At the r2SCAN+D3(BJ)-ATM level, the actinium oxybromide (100) surface (No. 129) (film 10.7 angstroms in thickness) shows a surface formation energy of 0.83 J/m².